Calculated properties

Task: estimate the DFT-r2SCAN result for half-Heusler CoVSb (external pressure of 2.5 GPa) (remark: doubtful).
Answer: electronic DOS in a window of about ±0.2 eV centered on the Fermi energy 1.004 states/eV per atom, Fermi-surface average of vF 1.214 10⁵ m/s, DOS spin polarization near EF 99.06 % and highest spin moment of any atom 1.565 Bohr magnetons

Q: What does DFT-r2SCAN give for tetragonal AgW [#129]?
A: The electron-phonon resistivity at 300 K is 16.9 micro-ohm cm.

Q: What does PET-OMAD-S (machine-learned potential) give for ScHf2Pt3 [P4/mmm] (remark: without LO-TO splitting)?
A: The highest-frequency Γ mode without LO–TO splitting is 223 cm⁻¹.

Task: estimate the DFT-HSE06 result for MgHgS2 [R3m] (at 4 GPa).
Answer: calculated band gap 1.80 eV

Task: estimate the DFT-r2SCAN result for Li4CaSb2 [R-3m].
Answer: me* 0.38 m0

Task: estimate the PET-OMAD-S (machine-learned potential) result for tetragonal Ga2CuPd [#123].
Answer: lowest zone-center optical phonon frequency (negative if imaginary) 87.95 cm⁻¹

Task: estimate the MACE-MPA-0 (machine-learned potential) result for cubic RuMn4Ta [#216] (ε_biax = -1% in the (111) plane).
Answer: atomic volume 12.3 Å3/atom

Q: What does PET-OMAD-S (machine-learned potential) give for InAl2P2Sb [Cm]?
A: The G_Hill is 31.95 GPa, the Young's modulus (Voigt–Reuss–Hill average) is 82.34 GPa, the ν (Hill average) is 0.288, the Vickers hardness (empirical model) is 4.825 GPa, the vL (polycrystal) is 5.200 km s⁻¹ and the transverse acoustic velocity vT in polycrystalline form is 2.835 km s⁻¹.

Q: What does DFT-HSE06 give for hexagonal Cu2AsTe [#187]?
A: The formation energy from the elements is 0.06 eV per atom.

Task: estimate the PET-OMAD-S (machine-learned potential) result for tetragonal ordered In0.125Ga0.75Al0.125N [#111].
Answer: formation energy from the elements -0.62 eV per atom

Experiment gives unstrained MoSe2 (2H, P63/mmc) a density of 6.9 g/cm³. Experiment gives unstrained MoSe2 (3R, R3m) a = 3.296 Å.
Task: estimate the HSE06+D3 result for 3R-molybdenum diselenide [#160] (ε_[11-20] = -3%, uniaxial).
Answer: cell parameter a 3.257 Å, lattice parameter c 19.75 Å, mass density 7.102 g/cm^3, average distance from each atom to its closest neighbor 2.490 Å, minimum first-shell coordination distance d_min of Se 2.490 Å and longest Se bond length in the first coordination shell 2.515 Å

Task: estimate the DFT-PBEsol result for tetragonal CdGaZn2Li [#119].
Answer: atomic volume 19.0 Å3/atom

Q: What does DFT-PBEsol give for CsCl-type GaCo (ε_biax = +1% in the (111) plane)?
A: The electronic DOS in a window of about ±0.2 eV centered on the Fermi energy is 0.720 states/eV per atom, the Fermi-surface average of vF is 2.626 10⁵ m/s, the E(ε) − E(0) is 2.921 meV/atom and the average in-plane stress (σxx + σyy)/2 (tensile > 0) is 3.966 GPa.

Q: What does PET-OMat-S (machine-learned potential) give for tetragonal ordered HgS0.25Se0.5Te0.25 [#115]?
A: The formation energy from the elements is -0.16 eV per atom.

Task: estimate the DFT-PBEsol result for tetragonal TaK2SCl5 [#107].
Answer: lowest zone-center optical phonon frequency (negative if imaginary) -42.76 cm⁻¹, average electronic part of the relative permittivity 3.500, polarization-averaged long-wavelength refractive index 1.871 and birefringence n∥ − n⊥ relative to the optic axis 0.071

Task: estimate the GFN1-xTB (tight binding) result for rhombohedral GeC (germanium carbide) [#166] (ε_biax = -1.5% in the (0001) plane).
Answer: atomic volume 12.6 Å3/atom

Task: estimate the HSE06+D3(BJ) result for Ge2Sn3S4Se6 [P3m1].
Answer: atomic volume 22.2 Å3/atom

Task: estimate the MS0 result for monoclinic ordered Ba1.5Sr0.5PbS4 [#5].
Answer: atomic volume 30.7 Å3/atom

Task: estimate the DFT-HSE06 result for monoclinic ordered ZnS0.5Se0.25Te0.25 [#6].
Answer: calculated band gap 1.97 eV

Q: What does r²SCAN+rVV10 give for rhombohedral ordered GaSn0.5Si0.5Se [#160] (remark: without LO-TO splitting)?
A: The highest-frequency Γ mode without LO–TO splitting is 403 cm⁻¹.

Task: estimate the BEEF-vdW result for monoclinic Mn6SSe2Te3 [#6] (remark: not the ground state).
Answer: electronic DOS in a window of about ±0.4 eV centered on the Fermi energy 0.495 states/eV per atom, DOS spin polarization near EF -70.24 % and highest spin moment of any atom 4.397 Bohr magnetons

Task: estimate the DFT-PBEsol result for orthorhombic AgLiO [#65].
Answer: compression modulus 88 GPa

Task: estimate the DFT-PBEsol result for rhombohedral CaB2SiO6 [#148].
Answer: compression modulus 148 GPa

Task: estimate the PBEsol+DMFT result for A15 trivanadium silicide.
Answer: largest lasting magnetic moment of any d shell in the paramagnetic regime 0.275 Bohr magnetons, maximum equal-time d-shell moment 1.865 Bohr magnetons and quasiparticle mass renormalisation 1.291